Q: What does r2SCAN meta-GGA give for the (010) face of Sr3P14 (P2_1/c, #14) (half a plane of SrP2 termination above P, from the bulk band edges)?
A: The ionization energy is 4.45 eV.

Task: estimate the HSE06 hybrid DFT result for the (001) face of C8H6Br2CdN4 (Cmcm, #63) (Br termination above CdC8N4H6, from the bulk band edges).
Answer: ionization energy 7.81 eV

Q: What does r2SCAN+rVV10 give for the (10-1) face of Nb2Se9 (P-1, #2) (Se termination above Se and Se, from the bulk band edges)?
A: The ionization energy is 4.90 eV.

Q: What does HSE06 hybrid DFT give for the (011) face of BaCuO2(O2) (P-1, #2) (BaO termination above O, from the bulk band edges)?
A: The ionization energy is 5.58 eV.

Q: What does HSE06 hybrid DFT give for the (021) face of magnesium sulfate (MgSO4) (Pnma, #62) (0.5 O (out of MgSO2) termination above half a plane of O, half a plane of O, MgSO1.5 (out of MgSO2) and O, from the bulk band edges)?
A: The ionization energy is 9.19 eV.

Task: estimate the HSE06 hybrid DFT result for the (101) surface of MgZnSe2 (I-42d) (ending in half a plane of Se over Mg, from the bulk band edges).
Answer: ionization energy 6.61 eV

Q: What does HSE06 hybrid DFT give for the (01-12) surface of ScInO3 (R-3) (ending in 2 O over ScIn, from the bulk band edges)?
A: The ionization energy is 6.89 eV.

Task: estimate the HSE06 hybrid DFT result for the (010) face of double perovskite Ca2FeSbO6 (2 O termination above Ca, from the bulk band edges).
Answer: ionization energy 7.36 eV

Q: What does r2SCAN meta-GGA give for the (010) face of CaLaCuSe2S (Cmcm, #63) (Ca termination above 2 Se, from the bulk band edges)?
A: The ionization energy is 3.99 eV.

Task: estimate the HSE06 hybrid DFT result for the (010) surface of fergusonite LaNbO4 (C2/c) (ending in 2 O over La, from the bulk band edges).
Answer: ionization energy 7.88 eV

Q: What does HSE06 hybrid DFT give for the (110) face of silica (SiO2) (Cc, #9) (O termination above SiO, from the bulk band edges)?
A: The ionization energy is 11.99 eV.
Measurements on SiO2 (amorphous) find an ionisation energy of 9.4 eV.

Q: What does HSE06 hybrid DFT give for the (010) face of AgCd2InS4 (Cm, #8) (AgCd2InS4 termination above AgCd2InS4, from the bulk band edges)?
A: The ionization energy is 5.99 eV.

Task: estimate the r2SCAN meta-GGA result for the (110) face of pyrochlore gadolinium ruthenate (half a plane of GdRu termination above 2 O, from the bulk band edges).
Answer: ionization energy 4.26 eV

Q: What does r2SCAN meta-GGA give for the (001) face of SrCu2O2 (I4_1/amd, #141) (half a plane of SrO2 termination above 2 Cu, from the bulk band edges)?
A: The ionization energy is 3.65 eV.

Q: What does HSE06 hybrid DFT give for the (101) face of Zn2SnSe4 (I-42m, #121) (Se termination above Zn, from the bulk band edges)?
A: The ionization energy is 6.35 eV.

Task: estimate the HSE06 hybrid DFT result for the (0001) face of Fe2BP3O12 (P6_3/m, #176) (Fe termination above 3 O, from the bulk band edges).
Answer: ionization energy 6.99 eV

Task: estimate the r2SCAN+rVV10 result for the (10-14) face of GeSbTe3 (R-3, #148) (Te termination above Te, Sb and Ge, from the bulk band edges).
Answer: ionization energy 4.81 eV

Task: estimate the HSE06 hybrid DFT result for the (010) face of Ba2CaIn2P4 (C2/m, #12) (Ba2CaIn2P4 termination above Ba2CaIn2P4, from the bulk band edges).
Answer: ionization energy 3.83 eV

Task: estimate the HSE06 hybrid DFT result for the (100) face of barium hexathiohypodiphosphate (Ba2P2S6) (P2_1/c, #14) (S termination above S and Ba, from the bulk band edges).
Answer: ionization energy 6.25 eV

Q: What does HSE06 hybrid DFT give for the (001) face of Y3TaO7 (Cmcm, #63) (2 O termination above YTa, from the bulk band edges)?
A: The ionization energy is 6.72 eV.

Task: estimate the HSE06 hybrid DFT result for the (10-10) face of ZnNiPdF6 (P-31c, #163) (ZnF2 (out of ZnNiF4) termination above NiF2 (out of ZnNiF4) and Pd2F4, from the bulk band edges).
Answer: ionization energy 7.46 eV

Task: estimate the HSE06 hybrid DFT result for the (001) face of AgIn2SbTe2 (I-4m2, #119) (half a plane of Ag termination above Te, from the bulk band edges).
Answer: ionization energy 5.10 eV

Q: What does r2SCAN+rVV10 give for the (001) surface of Bi3SbSe3 (P21/m) (ending in BiSe2 over 2 Bi, from the bulk band edges)?
A: The ionization energy is 5.08 eV.

Q: What does HSE06 hybrid DFT give for the (110) face of SnMoF5 (C2/c, #15) (Sn termination above 2 F, from the bulk band edges)?
A: The ionization energy is 5.52 eV.